{"formula": "ScInN2", "sg": "R-3m", "xc": "PBE", "unit-cell edge length a [Å]": 3.272, "c lattice constant [Å]": 31.79, "ρ [g/cm3]": 6.348, "average nearest-neighbor distance [Å]": 2.293, "shortest bond length from In to its first coordination sphere [Å]": 2.337, "longest In bond length in the first coordination shell [Å]": 2.341}
{"formula": "HfNi6Al", "sg": "P4/mmm", "xc": "PBEsol", "remark": "doubtful", "near-Fermi-level density of states (DOS, window half-width ≈ 0.2 eV) [states/eV per atom]": 0.633}